First-principles data

Task: estimate the PET-OMat-S (machine-learned potential) result for Ru2NiCu5 [#12] (at 20 GPa).
Answer: volume 11.4 Å³/atom

Task: estimate the HSE06+D3 result for dry ice (carbon dioxide).
Answer: mean electron mass 0.71 m_e

Q: What does r2SCAN meta-GGA give for Fe4CoCu3B4 [#38]?
A: The volume is 9.2 Å³/atom.

Task: estimate the MACE-MPA-0 (machine-learned potential) result for La4Bi3Te [P2/c] (+0.5% biaxial strain in the (100) plane).
Answer: energy relative to the unstrained cell 0.412 meV/atom and mean in-plane stress, positive in tension 0.357 GPa

Task: estimate the PET-OMat-S (machine-learned potential) result for CaRuPb2O6 [R-3].
Answer: volume 14.2 Å³/atom

Q: What does r²SCAN+rVV10 give for Ce2TiO6 [#164] (remark: without LO-TO splitting)?
A: The top optical phonon is 608 cm-1.

Q: What does DFT-LDA give for a freestanding sheet of tin telluride (SnTe)?
A: The hole mass (harmonic mean over directions) is 0.045 m_e.

Task: estimate the PET-OMat-S (machine-learned potential) result for Al5MoRh4 [#123] (remark: without LO-TO splitting).
Answer: top optical phonon 391 cm-1

Task: estimate the MACE-MPA-0 (machine-learned potential) result for dichromium carbide (Cr2C) [#140].
Answer: energy of formation -0.02 eV/atom

Task: estimate the BEEF-vdW result for Ru2PtCu4Al3 [P3m1].
Answer: density of states within about 0.2 eV of the Fermi level 0.779 states/eV per atom

Task: estimate the HSE06 hybrid DFT result for CsK2Au3C6 [#12].
Answer: energy of formation 0.16 eV/atom

Q: What does r2SCAN meta-GGA give for Ca4As2ClI [R-3m] (R-3m order with 20% unlike pairs)?
A: The energy of formation is -1.62 eV/atom.